Within r2SCAN, an O atom (bonded to 3 In at 2.07 to 2.15 Å) in amorphous In-Ga mixed oxide with a molar In-to-Ga ratio of 3:1 (quenched structure 4, no defects) (remark: such values missed their lab check; a learned potential made the glass) is found to have a ¹⁷O QCC (C_Q) of 4.99 MHz and a quadrupolar asymmetry parameter η_Q of 0.76.
An O atom (bonded to 2 In and 1 Ga; 2.94 Å from the defect) at an O vacancy (charge 0; the missing O was bonded to 2 Ga and 1 Zn; nearest metals Zn at 1.3 Å, Ga at 1.6 Å, Ga at 1.7 Å, Ga at 3.5 Å and In at 3.8 Å) in amorphous InGaZnO4 of low density (4.75 g/cm³) was studied in r2SCAN (remark: such values missed their lab check; a learned potential made the glass), where its ¹⁷O QCC (C_Q) equals 4.79 MHz and its quadrupolar asymmetry parameter η_Q equals 0.77.
An O atom (bonded to 4 In; 3.15 Å from the defect) at an O vacancy (charge 0; the missing O was bonded to 3 In; nearest metals In at 1.8 Å, In at 1.8 Å, In at 3.0 Å, In at 3.2 Å and In at 3.5 Å) in amorphous phase of In-Ga-Zn-O with 10:1:1 cation stoichiometry was studied in r2SCAN (remark: such values missed their lab check; a learned potential made the glass), where its ¹⁷O QCC (C_Q) equals 3.20 MHz and its quadrupolar asymmetry parameter η_Q equals 0.30.
Within HSE06 on r2SCAN geometries, an O atom (neighbours Zn at 1.82 Å (which has 4 O), Ga at 1.82 Å (4 O), Zn at 1.94 Å (4 O); 3.88 Å from the defect) at an O vacancy holding one H (charge -1; as H on metal; the missing O was bonded to 1 In, 2 Ga and 1 Zn; nearest metals Ga at 1.7 Å, Ga at 1.7 Å, Zn at 1.9 Å, In at 2.6 Å and Ga at 3.2 Å) in amorphous phase of In-Ga-Zn-O with 1:3:6 cation stoichiometry (remark: such values missed their lab check; a learned potential made the glass; metals trap two of the electrons, and in HSE06 such forms are almost never as stable as charge +1) is found to have a ¹⁷O QCC (C_Q) of -5.47 MHz and a quadrupolar asymmetry parameter η_Q of 0.60.
An O atom (bonded to 3 Ga; 3.17 Å from the defect) at interstitial H (charge -1; as a hydroxyl; nearest metals Ga at 2.4 Å, Ga at 2.5 Å, Ga at 2.5 Å, Ga at 2.6 Å and Ga at 2.7 Å) in am-Ga2O3 was studied in HSE06 on r2SCAN geometries (remark: such values missed their lab check; a learned potential made the glass; metals trap two of the electrons, and in HSE06 such forms are almost never as stable as charge +1; includes a lasting rearrangement of the glass), where its ¹⁷O QCC (C_Q) equals 5.26 MHz.
An O atom (bonded to 2 In and 2 Zn at 1.97 to 2.32 Å) in amorphous phase of In-Ga-Zn-O with 2:1:1 cation stoichiometry (quenched structure 3, no defects) was studied in r2SCAN (remark: such values missed their lab check; a learned potential made the glass), where its ¹⁷O QCC (C_Q) equals 1.24 MHz and its quadrupolar asymmetry parameter η_Q equals 0.12.
An O atom (bonded to 3 In; to 4 In without the defect; 3.96 Å from the defect) at an O vacancy (charge +2; the missing O was bonded to 2 In and 1 Ga; nearest metals In at 2.1 Å, Ga at 2.5 Å, In at 2.6 Å, In at 3.2 Å and In at 3.3 Å) in amorphous In-Ga mixed oxide with a molar In-to-Ga ratio of 1:1 was studied in r2SCAN (remark: such values missed their lab check; a learned potential made the glass; includes a lasting rearrangement of the glass; the sign means little, as η is near 1), where its ¹⁷O QCC (C_Q) equals 2.97 MHz and its quadrupolar asymmetry parameter η_Q equals 0.93.
An O atom (bonded to 1 In, 2 Ga and 1 Zn; 3.88 Å from the defect) at an O vacancy holding one H (charge -1; as H on metal; the missing O was bonded to 3 Ga; nearest metals Ga at 1.4 Å, Zn at 2.0 Å, Ga at 2.3 Å, Zn at 3.0 Å and Ga at 3.2 Å) in amorphous phase of In-Ga-Zn-O with 1:2:1 cation stoichiometry was studied in r2SCAN (remark: such values missed their lab check; a learned potential made the glass; metals trap two of the electrons, and in HSE06 such forms are almost never as stable as charge +1), where its ¹⁷O QCC (C_Q) equals 1.97 MHz and its quadrupolar asymmetry parameter η_Q equals 0.62.
Within LAK on r2SCAN geometries, an O atom (bonded to 1 Ga and 2 Zn; 3.28 Å from the defect) at an O vacancy (charge 0; the missing O was bonded to 3 In and 1 Zn; nearest metals In at 1.5 Å, Zn at 1.8 Å, In at 2.3 Å, In at 2.9 Å and Zn at 3.3 Å) in amorphous phase of In-Ga-Zn-O with 5:1:6 cation stoichiometry (remark: such values missed their lab check; a learned potential made the glass; the sign means little, as η is near 1) is found to have a ¹⁷O QCC (C_Q) of -4.01 MHz.
Within HSE06 on r2SCAN geometries, an O atom (bonded to 2 In and 1 Ga; to 2 In and 2 Ga without the defect; 2.96 Å from the defect) at interstitial H (charge +1; as a hydroxyl; nearest metals In at 2.4 Å, In at 2.6 Å, Ga at 2.7 Å, In at 3.1 Å and In at 3.3 Å) in amorphous phase of In-Ga-Zn-O with 2:2:1 cation stoichiometry (remark: such values missed their lab check; a learned potential made the glass; includes a lasting rearrangement of the glass) is found to have a ¹⁷O QCC (C_Q) of -4.54 MHz.
An O atom (bonded to 1 In, 1 Ga and 1 Zn at 1.83 to 2.10 Å) in amorphous phase of In-Ga-Zn-O with 4:1:1 cation stoichiometry (quenched structure 3, no defects) was studied in HSE06 on r2SCAN geometries (remark: such values missed their lab check; a learned potential made the glass), where its ¹⁷O QCC (C_Q) equals 4.97 MHz.
Within HSE06 on r2SCAN geometries, an O atom (bonded to 1 In, 1 Ga and 1 Zn; to 1 In, 1 Ga and 2 Zn without the defect; 1.80 Å from the defect) at interstitial H (charge +1; as a hydroxyl; nearest metals In at 2.6 Å, In at 2.7 Å, In at 2.7 Å, Zn at 2.9 Å and Ga at 3.0 Å) in amorphous In-Ga-Zn oxide (In:Ga:Zn = 3:1:2) (remark: such values missed their lab check; a learned potential made the glass; the structure isn't a minimum in HSE06) is found to have a ¹⁷O QCC (C_Q) of 4.11 MHz.
Within LAK on r2SCAN geometries, an O atom (bonded to 2 In and 2 Ga; 2.49 Å from the defect) at an O vacancy holding one H (charge +1; as H on metal; the missing O was bonded to 1 In and 2 Ga; nearest metals Ga at 2.1 Å, Ga at 2.4 Å, In at 2.7 Å, Zn at 3.2 Å and Zn at 3.2 Å) in amorphous In-Ga-Zn oxide (In:Ga:Zn = 2:1:2) (remark: such values missed their lab check; a learned potential made the glass) is found to have a ¹⁷O QCC (C_Q) of 3.79 MHz.
An O atom (bonded to 2 In and 1 Ga; 2.14 Å from the defect) at interstitial H (charge -1; as a hydroxyl; nearest metals Ga at 2.3 Å, In at 2.5 Å, In at 2.5 Å, In at 2.8 Å and Ga at 2.9 Å) in amorphous In-Ga-Zn oxide (In:Ga:Zn = 3:1:1) was studied in HSE06 on r2SCAN geometries (remark: such values missed their lab check; a learned potential made the glass; it may ionize in a larger cell; metals trap two of the electrons, and in HSE06 such forms are almost never as stable as charge +1; includes a lasting rearrangement of the glass), where its ¹⁷O QCC (C_Q) equals 5.22 MHz.
Within LAK on r2SCAN geometries, an O atom (bonded to 2 Ga and 1 Zn at 1.83 to 1.99 Å) (the higher in coupling of 2 such) in amorphous Ga-Zn oxide (Ga:Zn = 2:1) (defect-free, quenched sample 1) (remark: such values missed their lab check; a learned potential made the glass; the sign means little, as η is near 1) is found to have a ¹⁷O QCC (C_Q) of -4.30 MHz.
Within r2SCAN, an O atom (of a hydroxyl; neighbours Zn at 1.94 Å (which has 4 O), Zn at 2.05 Å (4 O), Zn at 2.07 Å (4 O); H at 1.003 Å; 1.0 Å from the defect) at interstitial H (charge +1; as a hydroxyl; nearest metals Zn at 2.4 Å, Zn at 2.4 Å, Zn at 2.6 Å, Zn at 2.8 Å and Zn at 2.8 Å) in amorphous Ga-Zn mixed oxide with a molar Ga-to-Zn ratio of 1:5 (remark: such values missed their lab check; a learned potential made the glass; includes a lasting rearrangement of the glass) is found to have a ¹⁷O QCC (C_Q) of -4.32 MHz and a quadrupolar asymmetry parameter η_Q of 0.58.
Within HSE06 on r2SCAN geometries, an O atom (bonded to 2 In and 2 Zn at 1.95 to 2.22 Å) in amorphous In-Zn mixed oxide with a molar In-to-Zn ratio of 1:3 (quenched structure 1, no defects) (remark: such values missed their lab check; a learned potential made the glass) is found to have a ¹⁷O QCC (C_Q) of -1.86 MHz.
Within r2SCAN, an O atom (bonded to 1 In, 1 Ga and 2 Zn; 3.20 Å from the defect) at an O vacancy holding one H (charge +1; as H on metal; the missing O was bonded to 1 In, 1 Ga and 1 Zn; nearest metals In at 1.8 Å, Zn at 2.5 Å, Ga at 2.6 Å, In at 3.2 Å and Zn at 3.4 Å) in amorphous phase of In-Ga-Zn-O with 1:1:4 cation stoichiometry (remark: such values missed their lab check; a learned potential made the glass) is found to have a ¹⁷O QCC (C_Q) of 2.15 MHz and a quadrupolar asymmetry parameter η_Q of 0.74.
Within r2SCAN with semicore states, an O atom (bonded to 1 In and 2 Ga at 1.86 to 2.06 Å) in amorphous In-Ga-Zn oxide (In:Ga:Zn = 1:4:1) (defect-free, quenched sample 2) (remark: such values missed their lab check; a learned potential made the glass) is found to have a ¹⁷O QCC (C_Q) of 5.76 MHz.
Within LAK on r2SCAN geometries, an O atom (bonded to 1 In and 2 Ga; 3.97 Å from the defect) at an O vacancy (charge +2; the missing O was bonded to 2 In and 2 Zn; nearest metals In at 2.0 Å, In at 2.2 Å, Zn at 2.7 Å, Zn at 3.2 Å and Zn at 3.7 Å) in amorphous phase of In-Ga-Zn-O with 1:3:2 cation stoichiometry (remark: such values missed their lab check; a learned potential made the glass) is found to have a ¹⁷O QCC (C_Q) of 1.92 MHz.
An O atom (bonded to 3 In and 1 Zn at 2.00 to 2.25 Å) in amorphous In-Zn mixed oxide with a molar In-to-Zn ratio of 1:1 (quenched structure 2, no defects) was studied in r2SCAN (remark: such values missed their lab check; a learned potential made the glass), where its ¹⁷O QCC (C_Q) equals 2.38 MHz and its quadrupolar asymmetry parameter η_Q equals 0.57.
Within HSE06 on r2SCAN geometries, an O atom (bonded to 4 In; 2.70 Å from the defect) at an O vacancy holding two H (charge +2; as one H on metal and a hydroxyl; the missing O was bonded to 4 In; nearest metals In at 2.1 Å, In at 2.5 Å, In at 2.8 Å, In at 2.9 Å and In at 3.5 Å) in amorphous In2O3 (remark: such values missed their lab check; a learned potential made the glass) is found to have a ¹⁷O QCC (C_Q) of -2.54 MHz.
Within r2SCAN, an O atom (bonded to 2 In, 1 Ga and 1 Zn; 3.57 Å from the defect) at interstitial H (charge -1; as a hydroxyl; nearest metals In at 2.3 Å, Zn at 2.5 Å, In at 2.6 Å, Zn at 2.8 Å and In at 2.9 Å) in amorphous phase of In-Ga-Zn-O with 4:2:3 cation stoichiometry (remark: such values missed their lab check; a learned potential made the glass; metals trap two of the electrons, and in HSE06 such forms are almost never as stable as charge +1; includes a lasting rearrangement of the glass; the sign means little, as η is near 1) is found to have a ¹⁷O QCC (C_Q) of -2.02 MHz and a quadrupolar asymmetry parameter η_Q of 0.94.
Within r2SCAN, an O atom (bonded to 1 In and 2 Ga; 2.74 Å from the defect) at interstitial H (charge -1; as H on metal; nearest metals Ga at 1.6 Å, Ga at 2.6 Å, Ga at 3.1 Å, Ga at 3.2 Å and Ga at 3.3 Å) in amorphous In-Ga oxide (In:Ga = 1:5) (remark: such values missed their lab check; a learned potential made the glass; usually not the lowest form at this charge) is found to have a ¹⁷O QCC (C_Q) of 4.47 MHz and a quadrupolar asymmetry parameter η_Q of 0.12.
Within r2SCAN, an O atom (bonded to 1 In, 1 Ga and 2 Zn; 3.18 Å from the defect) at an O vacancy holding one H (charge +1; as H on metal; the missing O was bonded to 3 In and 1 Ga; nearest metals Ga at 1.8 Å, In at 2.2 Å, In at 2.3 Å, In at 2.3 Å and In at 3.4 Å) in amorphous phase of In-Ga-Zn-O with 5:1:3 cation stoichiometry (remark: such values missed their lab check; a learned potential made the glass) is found to have a ¹⁷O QCC (C_Q) of 3.16 MHz and a quadrupolar asymmetry parameter η_Q of 0.05.
An O atom (bonded to 4 Zn; 3.96 Å from the defect) at interstitial H (charge -1; as a hydroxyl; nearest metals Zn at 2.5 Å, Zn at 2.7 Å, Zn at 2.8 Å, Ga at 2.9 Å and Ga at 3.0 Å) in amorphous Ga-Zn mixed oxide with a molar Ga-to-Zn ratio of 1:2 was studied in LAK on r2SCAN geometries (remark: such values missed their lab check; a learned potential made the glass; it may ionize in a larger cell; metals trap two of the electrons, and in HSE06 such forms are almost never as stable as charge +1), where its ¹⁷O QCC (C_Q) equals 2.80 MHz.
Within LAK on r2SCAN geometries, an O atom (bonded to 2 Ga and 1 Zn; to 2 Ga and 2 Zn without the defect; 2.59 Å from the defect) at interstitial H (charge -1; as H on metal; nearest metals Zn at 1.6 Å, Ga at 2.6 Å, Ga at 2.7 Å, Ga at 3.1 Å and Ga at 3.1 Å) in amorphous phase of In-Ga-Zn-O with 2:3:1 cation stoichiometry (remark: such values missed their lab check; a learned potential made the glass; usually not the lowest form at this charge) is found to have a ¹⁷O QCC (C_Q) of 4.68 MHz.